Computed values

Compound & Case & Method & Remark & Result \\
\hline
the gas-phase protolysis Ti(CH3)Cl3 + HI → TiCl3I + CH4 & - & CCSD(T)//ωB97X-D3(BJ) & the same calculation in ωB97M-V missed its lab check on transition metals' reaction enthalpies & Δ$_r$H(298 K) -152.3 kJ mol⁻¹ \\
gas-phase ligand exchange between WHBr$_4$ and AlH$_3$ to form WH$_2$Br$_3$ and AlH$_2$Br & - & CCSD(T)//ωB97X-D3(BJ) & not checked against measurements; strong spin-orbit coupling is left out & Δ$_r$H(298 K) -82.9 kJ mol⁻¹ \\
addition reaction RuO$_4$ + GeH$_4$ → RuO$_2$(GeH$_3$O)(OH) in the gas phase & - & CCSD(T)//ωB97X-D3(BJ) & not checked against measurements & Δ$_r$H(298 K) -222.6 kJ mol⁻¹ \\
gas-phase abstraction Ti(N(CH3)2)2Cl2 + H → Ti(CH3NCH2)(N(CH3)2)Cl2 + H2 & - & PBE0-D3(BJ)//ωB97X-D3(BJ) & the same calculation in ωB97M-V missed its lab check on transition metals' reaction enthalpies & Δ$_r$H(298 K) -90.9 kJ mol⁻¹ \\
gas-phase abstraction Si(CH3)3(N(CH3)2) + Cl → Si(CH3)3(N(CH2)(CH3)) + HCl & - & r2SCAN-D4//ωB97X-D3(BJ) & - & Δ$_r$H(298 K) -67.5 kJ mol⁻¹ \\
gas-phase formation of Ta(SiCl$_3$)I$_4$ and SiCl$_3$I from TaI$_5$ and Si$_2$Cl$_6$ by silylation & - & PW6B95-D3(BJ)//ωB97X-D3(BJ) & not checked against measurements; an atom bridges the metal and another atom in the product & Δ$_r$H(298 K) 22.0 kJ mol⁻¹ \\
gas-phase protolysis Co(acac)2 + (CH3)2NNH2 → Co(CH3N(CH3)NH)(acac) + Hacac & Hacac: acetylacetone (enol), acac: acetylacetonate & PW6B95-D3(BJ)//ωB97X-D3(BJ) & the same calculation in ωB97M-V missed its lab check on transition metals' reaction enthalpies; a ground state's spin is unsure & Δ$_r$H(298 K) 132.2 kJ mol⁻¹ \\
the gas-phase protolysis Pt(CH3)2(CO)2 + CH3CH2OH → Pt(CH3CH2O)(CH3)(CO)2 + CH4 & - & ωB97M-V//ωB97X-D3(BJ) & this method missed its lab check on transition metals' reaction enthalpies & Δ$_r$H(298 K) -12.8 kJ mol⁻¹; Gibbs free energy of the products relative to the reactants at 100 °C and 1 bar 3.8 kJ mol⁻¹; Gibbs free energy of the products relative to the reactants at 200 °C and 1 bar 8.6 kJ mol⁻¹; Gibbs free energy of the products relative to the reactants at 300 °C and 1 bar 13.4 kJ mol⁻¹; Gibbs free energy of the products relative to the reactants at 400 °C and 1 bar 18.4 kJ mol⁻¹ \\
gas-phase ligand exchange between SiHCl(CH$_3$)$_2$ and BH$_3$ to form SiH$_2$ClCH$_3$ and BH$_2$CH$_3$ & - & r2SCAN-D4//ωB97X-D3(BJ) & not checked against measurements & Δ$_r$H(298 K) -6.0 kJ mol⁻¹ \\
the gas-phase protolysis WBr5 + CH3CH(CH3)OH → W(CH3CH(CH3)O)Br4 + HBr & - & r2SCAN-D4//ωB97X-D3(BJ) & the same calculation in ωB97M-V missed its lab check on transition metals' reaction enthalpies; strong spin-orbit coupling is left out & Δ$_r$H(298 K) -53.6 kJ mol⁻¹ \\
vapor-phase oxidative addition (OA) step Ru(C$_6$H$_6$) + GeH$_4$ → RuH(C$_6$H$_6$)(GeH$_3$) & - & PBE0-D3(BJ)//ωB97X-D3(BJ) (ωB97X-V for some structures) & the same calculation in ωB97M-V missed its lab check on transition metals' reaction enthalpies & Δ$_r$H(298 K) -176.3 kJ mol⁻¹ \\
the gas-phase protolysis Hf(CH3O)4 + CH3CH2OH → Hf(CH3CH2O)(CH3O)3 + CH3OH & - & ωB97M-V//ωB97X-D3(BJ) & this method missed its lab check on transition metals' reaction enthalpies & Δ$_r$H(298 K) -0.6 kJ mol⁻¹; Gibbs free energy of the products relative to the reactants at 100 °C and 1 bar -3.7 kJ mol⁻¹; Gibbs free energy of the products relative to the reactants at 200 °C and 1 bar -4.5 kJ mol⁻¹; Gibbs free energy of the products relative to the reactants at 300 °C and 1 bar -5.4 kJ mol⁻¹; Gibbs free energy of the products relative to the reactants at 400 °C and 1 bar -6.2 kJ mol⁻¹ \\
gas-phase reaction of the precursor Ir(hfac)(CO)$_2$ with the co-reactant SiH$_4$, giving IrH(SiH$_3$)(hfac)(CO)$_2$ by oxidative addition & hfac: hexafluoroacetylacetonate & PW6B95-D3(BJ)//ωB97X-D3(BJ) & the same calculation in ωB97M-V missed its lab check on transition metals' reaction enthalpies & Δ$_r$H(298 K) -25.0 kJ mol⁻¹ \\
gas-phase ligand exchange Ir(acac)3 + AlH3 → IrH(acac)2 + AlH2(acac) & acac: acetylacetonate & PBE0-D3(BJ)//ωB97X-D3(BJ) & not checked against measurements & Δ$_r$H(298 K) -185.2 kJ mol⁻¹ \\
the gas-phase protolysis MoCl3I2 + HI → MoCl2I3 + HCl & - & PW6B95-D3(BJ)//ωB97X-D3(BJ) & the same calculation in ωB97M-V missed its lab check on transition metals' reaction enthalpies & Δ$_r$H(298 K) -8.6 kJ mol⁻¹ \\
the gas-phase oxidative addition TaHCp2 + SiH4 → TaH2(SiH3)Cp2 & - & ωB97M-V//ωB97X-D3(BJ) & this method missed its lab check on transition metals' reaction enthalpies; strong spin-orbit coupling is left out & Δ$_r$H(298 K) -143.0 kJ mol⁻¹; Gibbs free energy of the products relative to the reactants at 100 °C and 1 bar -81.7 kJ mol⁻¹; Gibbs free energy of the products relative to the reactants at 200 °C and 1 bar -64.8 kJ mol⁻¹; Gibbs free energy of the products relative to the reactants at 300 °C and 1 bar -48.0 kJ mol⁻¹; Gibbs free energy of the products relative to the reactants at 400 °C and 1 bar -31.3 kJ mol⁻¹ \\
gas-phase proton-transfer reaction WHBr$_4$ + H$_2$ → WH$_2$Br$_3$ + HBr & - & PBE0-D3(BJ)//ωB97X-D3(BJ) & the same calculation in ωB97M-V missed its lab check on transition metals' reaction enthalpies; strong spin-orbit coupling is left out & Δ$_r$H(298 K) 72.8 kJ mol⁻¹ \\
gas-phase proton-transfer reaction Al(C$_2$H$_5$)(CH$_3$O)$_2$ + CH$_3$OH → Al(CH$_3$O)$_3$ + C$_2$H$_6$ & - & ωB97M-V//ωB97X-D3(BJ) & - & Δ$_r$H(298 K) -134.9 kJ mol⁻¹; Gibbs free energy of the products relative to the reactants at 100 °C and 1 bar -126.7 kJ mol⁻¹; Gibbs free energy of the products relative to the reactants at 200 °C and 1 bar -124.1 kJ mol⁻¹; Gibbs free energy of the products relative to the reactants at 300 °C and 1 bar -121.4 kJ mol⁻¹; Gibbs free energy of the products relative to the reactants at 400 °C and 1 bar -118.5 kJ mol⁻¹ \\
gas-phase protolysis ScCp3 + CH3OH → Sc(CH3O)Cp2 + CpH & - & PBE0-D3(BJ)//ωB97X-D3(BJ) & the same calculation in ωB97M-V missed its lab check on transition metals' reaction enthalpies & Δ$_r$H(298 K) -42.2 kJ mol⁻¹ \\
the gas-phase ligand exchange WOF4 + Al(C2H5)3 → WO(C2H5)F3 + Al(C2H5)2F & - & PBE0-D3(BJ)//ωB97X-D3(BJ) & not checked against measurements & Δ$_r$H(298 K) -75.3 kJ mol⁻¹ \\
gas-phase proton-transfer reaction Si(CH$_3$)$_2$(OH)$_2$ + H$_2$O → Si(CH$_3$)(OH)$_3$ + CH$_4$ & - & PW6B95-D3(BJ)//ωB97X-D3(BJ) & - & Δ$_r$H(298 K) -117.1 kJ mol⁻¹ \\
gas-phase abstraction Nb(N(CH$_3$)$_2$)5 + OH → Nb(CH$_3$NCH$_2$)(N(CH$_3$)$_2$)4 + H$_2$O & - & ωB97M-V//ωB97X-D3(BJ) & this method missed its lab check on transition metals' reaction enthalpies & Δ$_r$H(298 K) -180.1 kJ mol⁻¹; Gibbs free energy of the products relative to the reactants at 100 °C and 1 bar -193.5 kJ mol⁻¹; Gibbs free energy of the products relative to the reactants at 200 °C and 1 bar -196.1 kJ mol⁻¹; Gibbs free energy of the products relative to the reactants at 300 °C and 1 bar -198.4 kJ mol⁻¹; Gibbs free energy of the products relative to the reactants at 400 °C and 1 bar -200.6 kJ mol⁻¹ \\
gas-phase reaction Hf(N(CH3)2)4 + C6H5OH → Hf(OC6H5)(N(CH3)2)3 + HN(CH3)2 & second reactant: a molecular model of a phenolic hydroxyl; surface modeled: an oxidised carbon mask, or a resist & r2SCAN-D4//ωB97X-D3(BJ) & not checked against measurements & Δ$_r$H(298 K) -80.6 kJ mol⁻¹ \\
gas-phase protolysis SiH3N(CH3)2 + CH3CH(CH3)OH → SiH2(N(CH3)2)(OCH(CH3)2) + H2 & - & r2SCAN-D4//ωB97X-D3(BJ) & - & Δ$_r$H(298 K) -109.7 kJ mol⁻¹ \\
the gas-phase protolysis MoCl3F2 + HF → MoCl2F3 + HCl & - & r2SCAN-D4//ωB97X-D3(BJ) & the same calculation in ωB97M-V missed its lab check on transition metals' reaction enthalpies & Δ$_r$H(298 K) -6.5 kJ mol⁻¹ \\
gas-phase ligand exchange Zr(N(CH3)2)4 + AlCl3 → Zr(N(CH3)2)3Cl + Al(N(CH3)2)Cl2 & - & PW6B95-D3(BJ)//ωB97X-D3(BJ) & not checked against measurements & Δ$_r$H(298 K) -71.6 kJ mol⁻¹ \\
gas-phase oxidative addition Ru(chd)(CO)2 + H2S → RuH(chd)(SH)(CO)2 & chd: 1,3-cyclohexadiene & PW6B95-D3(BJ)//ωB97X-D3(BJ) & the same calculation in ωB97M-V missed its lab check on transition metals' reaction enthalpies; a species has a lower, rearranged form; the path may end in a higher isomer of the product & Δ$_r$H(298 K) -67.6 kJ mol⁻¹ \\
gas-phase protolysis Sc(MeCp)3 + HCOOH → Sc(HCOO)(MeCp)2 + MeCpH & MeCpH: 1-methylcyclopentadiene & r2SCAN-D4//ωB97X-D3(BJ) & the same calculation in ωB97M-V missed its lab check on transition metals' reaction enthalpies & Δ$_r$H(298 K) -141.3 kJ mol⁻¹ \\
gas-phase reaction Ru(dmbd)(CO)2 + SiH3NHSiH3 → RuH(N(SiH3)2)(dmbd)(CO)2 & second reactant: a molecular model of an imide bridge; surface modeled: silicon nitride; dmbd: 2,3-dimethylbutadiene & ωB97M-V//ωB97X-D3(BJ) & not checked against measurements; the new group bends back onto the metal, which a surface may not allow; an atom bridges the metal and another atom in the product & Δ$_r$H(298 K) -25.8 kJ mol⁻¹; Gibbs free energy of the products relative to the reactants at 100 °C and 1 bar 48.5 kJ mol⁻¹; Gibbs free energy of the products relative to the reactants at 200 °C and 1 bar 68.2 kJ mol⁻¹; Gibbs free energy of the products relative to the reactants at 300 °C and 1 bar 87.8 kJ mol⁻¹; Gibbs free energy of the products relative to the reactants at 400 °C and 1 bar 107.1 kJ mol⁻¹ \\
protonolysis reaction Al(CH₃)₃ + (CH₃)₂NNH₂ → Al(CH₃N(CH₃)NH)(CH₃)₂ + CH₄ in the gas phase & - & r2SCAN-D4//ωB97X-D3(BJ) & - & Δ$_r$H(298 K) -113.3 kJ mol⁻¹ \\
gas-phase ligand exchange between NbI$_5$ and TiCl$_4$ to form NbClI$_4$ and TiCl$_3$I & - & PW6B95-D3(BJ)//ωB97X-D3(BJ) & not checked against measurements & Δ$_r$H(298 K) 4.4 kJ mol⁻¹ \\
gas-phase reaction cyclo[CH2CH2CHCHCHCHCHCH] → cyclo[CCHCH2CHCHCHCHCH] + H2 & - & r2SCAN-D4//PBE0-D3(BJ) & not checked against measurements; a species has a lower, rearranged form & Δ$_r$H(298 K) 107.7 kJ mol⁻¹ \\